Calculated properties

| Formula | Symmetry | System | Theory | Remark | Result |
|---|---|---|---|---|---|
| α-quartz silicon(IV) oxide | No. 154 | B–Cu defect pair (B_Si–Cu_i), ground-state configuration in each charge state | DFT-HSE06 | not checked against measurements | ε(+1/0) − E_v 2.73 eV; rate of change with pressure of E_T − E_V for the (+1/0) level 36 meV/GPa; pressure coefficient of the energy separation from the (+1/0) level up to the CBM 69 meV/GPa |
| β-phase Si3N4 (0001) facet with areal densities [Si-H] = 6.0 nm⁻² and [NH] = 6.0 nm⁻² | - | Mo(CO)6 adsorbed, supercell area of 1.50 nm² | transition-state theory on optB88-vdW//r²SCAN+rVV10 | not checked against measurements | lg(k_des/s⁻¹), molecular desorption, T = 150 °C 11.2; lg(k_des/s⁻¹), molecular desorption, T = 250 °C 12.2; lg(k_des/s⁻¹), molecular desorption, T = 350 °C 12.9 |
| gas-phase dissociative electron attachment e⁻ + SnH2(iPr) → SnH(iPr) + H⁻ | - | - | B2GP-PLYP-D3(BJ)//ωB97X-D3(BJ) | not checked against measurements | 0 K thermochemical limit for the reaction 1.41 eV |
| bare Mo(110) | - | reaction MoO2Cl2 → MoOCl2* + O* at a full inhibitor layer of N,N-dimethylaniline (bound by PhNMe2 → C8H10N* + ½ H2; 2.0 per nm²), 1.54 nm² cell, gas at 10 Pa | transition-state theory on optB88-vdW//r²SCAN+rVV10 | not checked against measurements; an unconfirmed saddle; with estimated vibrations | Arrhenius activation energy referenced to the adsorbed state at 400 °C 0.60 eV; log10 of the surface reaction rate constant relative to the adsorbed state, k in s⁻¹, T = 400 °C 8.7; log10 of the reverse rate constant in s⁻¹ at 400 °C 12.2; log10 of the gross forward rate per site in s⁻¹ at 400 °C, not corrected for the reverse reaction 4.2 |
| silicon oxidation by aqueous H2O2 in the cluster approximation (Si-Si bond of Si(SiH3)2F-SiH3) | - | stepwise oxidative pathway, 1 M etchant, 3 added explicit waters | ωB97M-V/SMD//B3LYP-D4 | this method missed its lab check | ΔG‡ at 25 °C (maximum rise in G from the reactants or any prior minimum) 73.3 kJ mol⁻¹; log10 of the Eyring rate constant per bond (s⁻¹) at 25 °C and 1 M etchant 0.0; Eyring log(k_2/M⁻¹ s⁻¹) per bond at 25 °C and infinite dilution 0.0 |
| F-terminated Si(100)-(2×1) (one F per dimer atom) | - | etch step (*Si)2(*SiF)Si• + HCl(g) → (*Si)2(*SiF)SiCl + H(g) (the dangling bond taking Cl from HCl), in-plane cell area of 1.18 nm² | transition-state theory on r²SCAN+rVV10 | this method missed its lab check on barriers; semilocal DFT tends to lower or remove radicals' barriers | log10(r/s⁻¹) for barrier crossing per vacant site from the gas at 1 Torr and 25 °C -4.3; log10(r/s⁻¹) for barrier crossing per vacant site from the gas at 1 Torr and 250 °C -0.7; log10(r/s⁻¹) for barrier crossing per vacant site from the gas at 1 Torr and 600 °C 1.5; log10 of the elementary-step rate constant in s⁻¹ from the adsorbed state at T = 25 °C 0.7; log10 of the elementary-step rate constant in s⁻¹ from the adsorbed state at T = 250 °C 6.2; log10 of the elementary-step rate constant in s⁻¹ from the adsorbed state at T = 600 °C 9.2 |
| gallium mononitride | - | native Ga interstitial, charge +2, spin 1/2, about C3v symmetry, nucleus: N with 4 Ga at 1.95 to 1.97 Å, 2.73 Å from the atom with the most spin, mean of 3 alike | DFT-HSE06 | - | N_p↑ − N_p↓ in the atom's PAW sphere 0.050 electrons |
| clean (0001)-oriented α-Al2O3 surface | - | surface O atom (bonded to 3 Al, and to Mo of the adsorbate; 0.2 Å below the adsorbate-free surface's top heavy atom) beside the adsorbed product of the step MoF6 → MoF5* + F*, surface coverage 0.73 nm⁻² | r²SCAN+rVV10 | the product may have lower forms | minimum bond distance r_min(O–Al) 1.83 Å; largest bond length d(O–Al) 1.99 Å; surface–adsorbate O–Mo bond length 2.04 Å |
| one HF molecule on free-standing monolayer 1H-MoS2 with one Mo vacancy | - | - | HSE06-D3(BJ) on r²SCAN+rVV10 geometries | r2SCAN+rVV10 missed its lab check on the few such cases measured | E_ads (physisorption, negative = bound) -0.289 eV |
| gas-phase dissociative ionization e⁻ + nHexNH2 → NH2CH2CH2CH2CH2⁺ (rearranged) + C2H5 + 2 e⁻ | - | parent molecule: hexylamine | CCSD(T)//ωB97X-D3(BJ) | - | 0 K thermochemical limit for the reaction 8.92 eV |
| gas-phase dissociative electron attachment e⁻ + SiMe3(nPr) → SiMe2(nPr) + CH3⁻ | - | - | r²SCAN-D4//ωB97X-D3(BJ) | not checked against measurements | 0 K thermochemical limit for the reaction 3.76 eV |
| gaseous SiH3O | - | name: siloxy radical | ωB97X-D3(BJ) | - | Hirshfeld charge of the SiH3 group 0.21 e; Hirshfeld charge of the oxygen atom -0.21 e; Hirshfeld spin density on the SiH3 group 0.13; unpaired spin population on oxygen from Hirshfeld analysis 0.87 |
| gaseous B(vinyl)Cl | - | name: chloro(vinyl)boron | ωB97M-V//ωB97X-D3(BJ) | not checked against measurements | IE_ad 6.51 eV |
| clean (110) surface of NiAl | - | C atom (bonded to 2 C and N) of intact adsorbed aniline, surface coverage 1.08 nm⁻² | r²SCAN on r²SCAN+rVV10 geometries | - | Bader atomic charge q(C) in the electronic ground state 0.22 e; Bader atomic charge q(C) in the core-hole final state, hole charge counted -0.90 e; Bader electron gain ΔN of the adsorbate in response to core ionization (overestimates the transferred charge) 0.64 |
| reaction SiCH3* → CH3* + Si* on Co/Si-terminated CoSi(100) precovered with 7.7 O per nm² | - | A = 1.17 nm² | harmonic transition-state theory on rev-vdW-DF2 | this method missed its lab check on clean surfaces' barriers; the surface itself rearranges; the layer rearranges into a lower form than its reference; the layer has a lower arrangement that the search missed; counts from the reactant's rearranged layer | 200 °C forward rate constant, log10(k/s⁻¹) -2.6; 300 °C forward rate constant, log10(k/s⁻¹) 0.0; 400 °C forward rate constant, log10(k/s⁻¹) 1.8; log10 of the reverse rate coefficient in s⁻¹ per surface site at 300 °C, for unit coverages of the reacting species 2.9 |
| HCOOH adsorbed on the clean m-HfO2(-111) surface | - | coverage 0.76 per nm², reacted: split into CHO2 (on Hf) and H (on O), 1 O-H bond opened | RPBE-D3//r²SCAN+rVV10 | other products may be lower | E_ads for reactive adsorption from the gas phase (negative if exothermic) -2.24 eV |
| N_O in amorphous In-Ga-Zn-O (In:Ga:Zn = 2:2:1) | - | at an O site originally bonded to In at 2.12 Å, Zn at 2.13 Å, In at 2.19 Å, In at 2.25 Å, Fermi level at the conduction band minimum, against ½N2 and ½O2 | HSE06 (relaxed in HSE06) | a learned potential made the glass; not checked against measurements, and a related check on crystals missed; one site in one model | formation energy in charge state +1 5.24 eV; formation energy in charge state 0 4.70 eV; formation energy in charge state -1 3.54 eV |
| the reaction Ru(s) + Al(CH3)3(g) → RuAl(s) + 3/4 C(s) + 9/4 CH4(g) | - | - | r²SCAN+rVV10//rev-vdW-DF2 | this method missed its lab check, putting depositions too far uphill | electronic reaction energy ΔE_r -2.71 eV; free energy change of the reaction at 200 °C, 1 bar of each gas -3.04 eV; free energy change of the reaction at 300 °C, 1 bar of each gas -3.11 eV; free energy change of the reaction at 400 °C, 1 bar of each gas -3.17 eV |
| isolated neutral C–Tl atom pair | - | state: lowest found, energy reference: free atoms | scalar-relativistic PBE0 | not checked against measurements; lacks spin-orbit coupling, which matters here | interaction energy at a separation of 0.8 Å 153.0 eV; interaction energy at a separation of 0.9 Å 93.69 eV; interaction energy at a separation of 1 Å 58.38 eV; interaction energy at a separation of 1.1 Å 36.51 eV; interaction energy at a separation of 1.2 Å 22.60 eV; interaction energy at a separation of 1.3 Å 13.63 eV |
| rocksalt titanium(IV) carbide | - | vacancy-assisted diffusion of substitutional O on C sites, path: the lowest for long-range travel | RPBE | a rival form or path lies close; not checked against measurements | lowest principal component of the activation elastic dipole tensor, transition state minus the orientation average of the ground state (positive if the crystal expands) -3.7 eV; middle principal value of the elastic dipole difference between the transition state and the orientational average of the ground state, positive for expansion 4.7 eV; largest principal value of the saddle-point elastic dipole tensor relative to the orientationally averaged ground-state dipole tensor (positive for lattice expansion) 23.2 eV |
| Co substituting for Al at the Σ5 (310)[001] symmetric tilt grain boundary in CsCl-type RuAl | - | 1.18 solute atoms per nm² | DFT (LDA) | - | Co impurity moment 1.18 μB |
| rutile TiO2 with 2 Al for Ti and 1 O vacancy in 16 formula units | - | lowest arrangement found, (100) film at -2% biaxial strain, space group Cm | DFT-PBEsol | not checked against measurements; the rutile cell can't hold a distortion that may lower it | strain-induced energy change ΔE from the zero-stress state 23.0 meV per formula unit; mean in-plane stress σ_∥ (tension positive) -6.0 GPa |
| gaseous RuOCl3⁻ | - | singlet, anion of: trichlorooxoruthenium | PBE0-D3(BJ)//ωB97X-D3(BJ) | - | singlet–triplet splitting ΔE_ST (triplet minus singlet, no ZPE) 0.44 eV |
| cleavage of the Ti-N bond by aqueous F⁻ in the TiF3-NH2 cluster model of an oxidized Ti nitride surface | - | 3 extra explicit H2O, [etchant] = 1 M, incoming ligand coordinates to the metal first | ωB97M-V/SMD//B3LYP-D4 | this method missed its lab check; includes the metal's uptake of water; the metal may hold too few waters | electronic energy of the pre-reaction complex with respect to the separated reactants -166.5 kJ mol⁻¹; electronic energy of the first transition state (Ti-F bond formation) relative to the separated reactants -137.3 kJ mol⁻¹; ΔE_elec (separated reactants → INT, bond intact, new metal-bound group other than H2O) -207.1 kJ mol⁻¹; electronic energy of TS2 (Ti-N bond cleavage) relative to the separated reactants -154.3 kJ mol⁻¹; electronic energy of the product complex relative to the isolated reactants -208.5 kJ mol⁻¹ |